We ran HSE06 on a vacancy–Mg defect pair (V_Al–Mg_Al) in α-Al2O3 (charge -1, spin 1/2, about C1 symmetry, nucleus: Al with 6 O at 1.82 to 2.03 Å, 1.86 Å from the atom with the most spin) (remark: the ground state is unsure; the isotropic part lacks core polarization) and found that its isotropic hyperfine parameter a for ²⁷Al is -18.8 MHz and its axial part b of the aluminum-27 hyperfine interaction (A∥ = A_iso + 2b) is 1.31 MHz.
We ran DD-PBE0 on HSE06 geometries on C substituting for Al (C_Al) in wurtzite AlN (charge -2, spin 1/2, about Cs symmetry, nucleus: Al with 4 N at 1.83 to 1.91 Å, 4.39 Å from the atom with the most spin) (remark: this charge is never the stable one; the isotropic part lacks core polarization) and found that its isotropic hyperfine parameter a for ²⁷Al is 7.47 MHz and its axial part b of the aluminum-27 hyperfine interaction (A∥ = A_iso + 2b) is 0.71 MHz.